Calculated properties

Calculations on gallium replacing silicon (6-fold site) in Ni4ZrSc2Si4 (Immm, orthorhombic) (1 in 16) with DFT-PBEsol yield a substitution energy of 1.07 eV.
Calculations on sulfur replacing selenium (next to 1 Bi and 5 Sb) in Bi2Sb4Se3Te6 (P1, triclinic) (1 in 6) with PET-MAD-S 1.6+D3(BJ) (machine-learned potential) yield a substitution energy of 0.01 eV.
Calculations on Bi substituting for Ru (site 1 of 2) in Ba4Ru3O10 (Cmce) (1 in 6) with DFT-HSE06 (remark: doubtful: it includes the strain energy of another functional's geometry) yield a substitution energy of 1.82 eV.
With DFT-HSE06, we obtain for arsenic replacing copper in L12 Cu3Au (1 in 24) a substitution energy of 0.56 eV.
With MS1, we obtain for bismuth replacing tin in ordered Sn0.125Si0.375Ge0.5 (Fmm2, orthorhombic) (1 in 4) (remark: doubtful: it includes the strain energy of another functional's geometry) a substitution energy of 1.10 eV.
With DFT-PBEsol, we obtain for beryllium replacing magnesium (4-fold site) in Mg3BN3 (P4/mmm, tetragonal) (1 in 12) a substitution energy of 0.81 eV.
With DFT-HSE06, we obtain for Al substituting for Ga in Ga6Ge5 (R-3c) (1 in 36) (remark: doubtful: it includes the strain energy of another functional's geometry) a substitution energy of -0.07 eV.
With r²SCAN+D3(BJ), we obtain for selenium replacing molybdenum in rhombohedral MoS2 (1 in 12) a substitution energy of 6.31 eV.
With PET-OMat-S (machine-learned potential), we obtain for germanium replacing antimony (site 4 of 6) in ordered In0.625Al0.375Sb (Amm2, orthorhombic) (1 in 16) a substitution energy of 0.57 eV.
Calculations on Bi substituting for Sn in Pb3SnO6 (R-3) (1 in 4) with r²SCAN+rVV10 yield a substitution energy of 2.72 eV.
With DFT-r2SCAN, we obtain for silicon replacing arsenic in In3AsSSe2 (Pmn21, orthorhombic) (1 in 4) a substitution energy of 1.68 eV.
With DFT-PBEsol, we obtain for S substituting for O (next to 1 Ge and 2 Zr) in Zr2TiGeO8 (Cmmm) (1 in 32) a substitution energy of 4.40 eV.
Calculations on O substituting for S in Ag2In2STe3 (C2) (1 in 4) with DFT-HSE06 (remark: doubtful: it includes the strain energy of another functional's geometry) yield a substitution energy of -0.22 eV.
With DFT-PBEsol, we obtain for niobium replacing zirconium in ordered Zr0.25Ti0.75Au (P4mm, tetragonal) (1 in 4) a substitution energy of 0.65 eV.
With SevenNet-l3i5 (machine-learned potential), we obtain for Ga substituting for Sn (site 3 of 3) in Sn3Ge2Si7 (P3m1) (1 in 9) a substitution energy of -0.36 eV.
Calculations on tin replacing vanadium in A15 PdV3 (1 in 24) with WC (remark: doubtful: it includes the strain energy of another functional's geometry) yield a substitution energy of 0.14 eV.